* Zr2Ti2Te7Se, two-dimensional (2D) nanosheet: PBE E_f -0.83 eV atom⁻¹
* Al3InGa2As6 (P1): PET-OMat-S+D3(BJ) (machine-learned potential) E_f -0.32 eV atom⁻¹
* Ru2PtNi (P3m1): PBEsol E_f 0.03 eV atom⁻¹
* vanadium diantimonide (I4/mcm): PBEsol E_f -0.13 eV atom⁻¹
* Ti2HfCN2 (Immm): PBEsol E_f -1.63 eV atom⁻¹
* Ge7Sn3 (Imm2): PBEsol E_f 0.04 eV atom⁻¹
* MgY2Sb2 (P4/mbm): PET-MAD-S 1.6 (machine-learned potential) E_f -0.95 eV atom⁻¹
* Sn6Ge3Si5 (Cm): PBE+D3(BJ)+SOC (remark: doubtful: it includes the strain energy of another functional's geometry) E_f 0.12 eV atom⁻¹
* In2AlGaSn8P4 (P-6m2): PET-MAD-S 1.6 (machine-learned potential) E_f 0.12 eV atom⁻¹
* Sr2SnPbO6 (Fm-3m): PBEsol E_f -1.98 eV atom⁻¹
* TiPtSi2 (Pmn2_1): PET-OMAD-S (machine-learned potential) E_f -0.67 eV atom⁻¹
* Bi3SbTe6, sheet: PBE (remark: doubtful: it includes the strain energy of another functional's geometry) E_f -0.19 eV atom⁻¹